{"compound": "La4SnSe2S", "space_group": "I4/mmm, no. 139", "method": "rev-vdW-DF2", "density of states within about 0.4 eV of the Fermi level [states/eV per atom]": 0.411, "energy of mixing from La4SnSe3 and La4SnS3 in the I4/mmm structure [meV/atom]": 0.792}
{"compound": "La2W4SiGe3C2", "space_group": "I4mm, no. 107", "method": "DFT-PBEsol", "density of states within about 0.4 eV of the Fermi level [states/eV per atom]": 0.456, "shear modulus (Hill average) [GPa]": 111.9, "Young's modulus (Hill average) [GPa]": 278.9, "highest zone-centre vibration of the computed cell [cm⁻¹]": 740.7, "energy of mixing from LaW2Si2C and LaW2Ge2C in the P4/mmm structure [meV/atom]": -2.164, "Poisson's ratio (Hill average)": 0.246}
{"compound": "Mg2CoZn2Cu", "space_group": "C2/m", "method": "DFT-HSE06", "density of states within about 0.4 eV of the Fermi level [states/eV per atom]": 0.337, "shear modulus (Hill average) [GPa]": 46.35, "Young's modulus (Hill average) [GPa]": 119.1, "highest zone-centre vibration of the computed cell [cm⁻¹]": 304.4, "energy of mixing from Mg2CoZn3 and Mg2CoCu3 in the R-3m structure [meV/atom]": -36.14, "Poisson's ratio (Hill average)": 0.285}
{"compound": "VZr2S6", "space_group": "P-31m, no. 162", "method": "BEEF-vdW", "density of states within about 0.4 eV of the Fermi level [states/eV per atom]": 0.438, "spin polarisation near the Fermi level [%]": 90.82, "largest spin moment on one atom [μB]": 1.085}
{"compound": "WTiZrSnS8", "space_group": "P-1, no. 2", "method": "DFT-HSE06", "density of states within about 0.4 eV of the Fermi level [states/eV per atom]": 0.242}
{"compound": "HfTiTa6Si4", "space_group": "Amm2, no. 38", "method": "r2SCAN+SOC", "density of states within about 0.4 eV of the Fermi level [states/eV per atom]": 0.529}
{"compound": "MnPt", "space_group": "P4/mmm", "method": "DFT-r2SCAN", "density of states within about 0.4 eV of the Fermi level [states/eV per atom]": 0.337, "highest zone-centre vibration of the computed cell [cm⁻¹]": 219.5, "largest spin moment on one atom [μB]": 4.110, "observed": "ordered moment = 4.3 μB (for Mn, neutron diffraction)"}
{"compound": "CaPt5Bi6", "space_group": "R32, no. 155", "method": "DFT-HSE06", "density of states within about 0.4 eV of the Fermi level [states/eV per atom]": 0.343, "highest zone-centre vibration of the computed cell [cm⁻¹]": 151.2}
{"compound": "Ti3MoCo2", "space_group": "P4/mmm, no. 123", "method": "optB88-vdW", "density of states within about 0.4 eV of the Fermi level [states/eV per atom]": 0.974}
{"compound": "TiMoN2", "space_group": "P-6, no. 174", "system": "same cell size and shape as ZrMoN2", "method": "DFT-r2SCAN", "density of states within about 0.4 eV of the Fermi level [states/eV per atom]": 0.238}
{"compound": "CaGeIn4S8", "space_group": "R3m", "method": "TM", "density of states within about 0.4 eV of the Fermi level [states/eV per atom]": 0.126}
{"compound": "Zr3WSSe7", "space_group": "Pm, no. 6", "system": "same cell size and shape as Mo3WSSe7", "method": "rVV10", "density of states within about 0.4 eV of the Fermi level [states/eV per atom]": 0.586}
{"compound": "Y5In", "space_group": "P4/mmm, no. 123", "method": "DFT-HSE06", "density of states within about 0.4 eV of the Fermi level [states/eV per atom]": 1.115}
{"compound": "Lu10CuAu", "space_group": "I4/mmm, no. 139", "system": "-1.2% uniaxial deformation along [001]", "method": "DFT-r2SCAN", "density of states within about 0.4 eV of the Fermi level [states/eV per atom]": 1.214, "energy relative to the unstrained cell [meV/atom]": 0.891, "uniaxial stress, positive in tension [GPa]": -0.820}
{"compound": "KInS", "space_group": "Pnma", "method": "DFT-r2SCAN", "density of states within about 0.4 eV of the Fermi level [states/eV per atom]": 0.169}
{"compound": "Ti2MoWGe4Si4", "space_group": "C222, no. 21", "method": "WC", "density of states within about 0.4 eV of the Fermi level [states/eV per atom]": 0.371}